When HfV₂N₃ (hafnium vanadium nitride) (P2₁/m) is calculated with GGA-PBEsol, the bulk modulus is 284 GPa.
When MgTiCu₄ intermetallic (F4̄3m) is calculated with PET-OMAD-S (machine-learned potential), the bulk modulus is 120 GPa.
We ran GGA-PBEsol on ZnPo (Fm3̄m) and found that its bulk modulus is 57 GPa.
We ran r²SCAN on CsIrS₂ (cesium iridium sulfide) (P6₃/mmc) and found that its bulk modulus is 76 GPa.
We ran MACE-MPA-0 (machine-learned potential) on Pd2BiTe (P-6m2) and found that its bulk modulus is 82 GPa.
We ran r²SCAN on Rb₂CuAuC₄ (rubidium copper gold carbide) (P4/mmm) and found that its bulk modulus is 34 GPa.
When IrGe (P63/mmc) is calculated with MACE-MPA-0 (machine-learned potential), the bulk modulus is 190 GPa.
We ran r²SCAN on TaW2 (Fd-3m) and found that its bulk modulus is 272 GPa.
When Gd₂Cu₂AlGa₅ intermetallic (Amm2) is calculated with PET-OMat-S (machine-learned potential), the bulk modulus is 77 GPa.
When ZnTiBr₆ (zinc titanium bromide) (Fm3̄m) is calculated with GGA-PBEsol, the bulk modulus is 37 GPa.
We ran HSE on Rb₃NbO₄ (rubidium niobium oxide) (I4̄2m) and found that its bulk modulus is 30 GPa.
When MnCo₂Pd₅ intermetallic (Cmmm) is calculated with SevenNet-0 (machine-learned potential), the bulk modulus is 122 GPa.
We ran GGA-PBEsol on CuGe₄ (copper germanide) (P3₁21) and found that its bulk modulus is 78 GPa.
We ran r2SCAN+D3(BJ) on Ti2N2BrI (Pmm2) and found that its bulk modulus is 49 GPa.
When SrPd₂ZnAl intermetallic (I4̄m2) is calculated with GGA-PBEsol, the bulk modulus is 81 GPa.
When MgCo₂F₆ (magnesium cobalt fluoride) (P3̄1m) is calculated with CHGNet 0.3.0 (machine-learned potential) (remark: doubtful: it relaxed to a cell whose proportions differ from the given one's by over 8%), the bulk modulus is 60 GPa.